At the HSE06 ΔSCF on r²SCAN+rVV10 geometries level, a surface Al atom (bonded to 3 O, and to F of the adsorbate; 0.2 Å above the adsorbate-free surface's top heavy atom; one of 2 alike) beside intact adsorbed hexafluoroacetylacetone (enol) on bare alpha-Al$_{2}$O$_{3}$ (0001) (adsorbate coverage of 0.73 per nm²) (remark: its lab check passed, but had no case like this; at best metastable, as a reacted form is lower; a bond of the surface opens) shows a core-level Al 2p3/2 binding-energy shift (relative to the substrate's own line) of 0.40 eV.